DFT results

## CdBe4Te5 (space group I-4m2)
r2SCAN+rVV10 results
root-mean-square displacement of Cd along one axis at 298 K: 0.124 Å
root-mean-square displacement of Be along one axis at 298 K: 0.105 Å
root-mean-square displacement of Te along one axis at 298 K: 0.091 Å